Simulation summary

* wurtzite InN (P63mc), +0.5% biaxial strain in the (11-20) plane: PW91 energy relative to the unstrained cell 0.483 meV/atom, mean in-plane stress, positive in tension 0.940 GPa
* monoclinic CdHg$_{2}$Te$_{3}$ (C2), [100] axis strained uniaxially by +0.75%: PET-OMAD-S (machine-learned potential) energy relative to the unstrained cell 0.167 meV/atom, uniaxial stress, positive in tension 0.241 GPa
* monoclinic MgCd$_{2}$ZnTe$_{4}$ (Cm), (001) plane strained biaxially by -2%: PBE energy relative to the unstrained cell 4.742 meV/atom, mean in-plane stress, positive in tension -1.073 GPa
* beta-trisilicon tetranitride, (0001) plane strained biaxially by +0.75%: PET-MAD-S 1.6 (machine-learned potential) energy relative to the unstrained cell 1.943 meV/atom, mean in-plane stress, positive in tension 3.977 GPa
* hexagonal LaThRu$_{6}$B$_{4}$ (P6/mmm), (10-10) plane strained biaxially by -1%: MACE-MPA-0 (machine-learned potential) energy relative to the unstrained cell 2.835 meV/atom, mean in-plane stress, positive in tension -3.313 GPa
* orthorhombic ordered SnS$_{0.8}$Se$_{0.2}$ (Immm), under biaxial strain of +2% in the (001) plane, other dimensions fixed: PBE energy relative to the unstrained cell 7.378 meV/atom, mean in-plane stress, positive in tension 2.269 GPa
* rhombohedral SrMgSe$_{2}$ (R-3m), (0001) plane strained biaxially by +1.5%: PBE energy relative to the unstrained cell 3.279 meV/atom, mean in-plane stress, positive in tension 1.339 GPa
* tetragonal Pb$_{2}$TiNbO$_{6}$ (P4/mmm), strained +4.5% in shear between [100] and [001]: PBEsol (remark: doubtful: the k-mesh, or the interpolation on it, may be too coarse) energy relative to the unstrained cell 4.396 meV/atom, shear stress 2.740 GPa
* calcite-type cadmium(II) carbonate, (10-10) plane strained biaxially by -1.2%: PBE+D3 energy relative to the unstrained cell 1.316 meV/atom, mean in-plane stress, positive in tension -1.498 GPa
* Al2NP (R3m), -1% uniaxial strain along [1-100]: PET-MAD-S 1.6 (machine-learned potential) energy relative to the unstrained cell 0.748 meV/atom, uniaxial stress, positive in tension -1.656 GPa
* Ba2Sr2MoRuO8 (Amm2), +2% biaxial strain in the (001) plane, other dimensions held: PBE energy relative to the unstrained cell 11.17 meV/atom, mean in-plane stress, positive in tension 5.678 GPa
* orthorhombic Ta$_{2}$O$_{5}$ (ditantalum pentoxide) (Cmmm), +2% axial strain along [010] at fixed cross-section: PBEsol energy relative to the unstrained cell 6.466 meV/atom, uniaxial stress, positive in tension 7.431 GPa
* trigonal PtS$_{2}$ (platinum disulphide) (P-3m1), [1-100] axis strained uniaxially by -0.8%: GFN1-xTB (tight binding) energy relative to the unstrained cell -184.1 meV/atom, uniaxial stress, positive in tension -4.025 GPa
* monoclinic ordered Mg$_{0.5}$Zn$_{0.5}$S (Cm), (001) plane strained biaxially by -1.2%: MACE-MPA-0 (machine-learned potential) energy relative to the unstrained cell 2.259 meV/atom, mean in-plane stress, positive in tension -1.412 GPa
* trigonal Ga$_{5}$BAs$_{6}$ (P3m1), (10-10) plane strained biaxially by +1.5%: GFN1-xTB (tight binding) energy relative to the unstrained cell 3.608 meV/atom, mean in-plane stress, positive in tension 1.734 GPa
* trigonal ordered Cd$_{0.25}$Zn$_{0.75}$S (P3m1), strained +6.75% in shear between [0001] and [11-20]: Stillinger-Weber (force field) energy relative to the unstrained cell 8.266 meV/atom, shear stress 1.960 GPa
* orthorhombic ordered Ge$_{0.25}$Si$_{0.75}$ (Cmcm), [001] axis strained uniaxially by +4.5%: MACE-MPA-0 (machine-learned potential) energy relative to the unstrained cell 15.18 meV/atom, uniaxial stress, positive in tension 5.008 GPa
* NaCl-type caesium bromide, under biaxial strain of -4.5% in the (001) plane, other dimensions fixed: PBE energy relative to the unstrained cell 21.52 meV/atom, mean in-plane stress, positive in tension -1.765 GPa
* trigonal In$_{2}$GaAs$_{2}$Sb (P-3m1), under biaxial strain of -2.4% in the (0001) plane, other dimensions fixed: r²SCAN (remark: doubtful) energy relative to the unstrained cell 13.53 meV/atom
* TaNbRu6 (P4/mmm), +2.4% shear strain between [001] and [110]: PET-OMAD-S (machine-learned potential) energy relative to the unstrained cell 4.174 meV/atom, shear stress 3.891 GPa
* InGaSb2 (P3m1), +1% biaxial strain in the (0001) plane: CHGNet 0.3.0 (machine-learned potential) energy relative to the unstrained cell 0.617 meV/atom, mean in-plane stress, positive in tension 0.322 GPa
* tetragonal HfGeO$_{4}$ (hafnium germanate) (I4$_{1}$/a), [110] axis strained uniaxially by +1.5%: PBE energy relative to the unstrained cell 1.931 meV/atom, uniaxial stress, positive in tension 3.894 GPa
* GaAl3P2As2 (Pm), +2.4% uniaxial strain along [001]: PET-OMAD-S (machine-learned potential) energy relative to the unstrained cell 4.098 meV/atom, uniaxial stress, positive in tension 2.561 GPa
* Sn4Ge2Se3Te3 (P3m1), +6.75% shear strain between [0001] and [11-20]: PBEsol energy relative to the unstrained cell 15.25 meV/atom, shear stress 2.752 GPa